MoBr⁻ + Cl dissociation channel of electron attachment to an isolated MoClBr molecule / B2GP-PLYP-D3(BJ)//ωB97X-D3(BJ) (remark: not checked against measurements) / thermochemical threshold Eth(0 K) 2.72 eV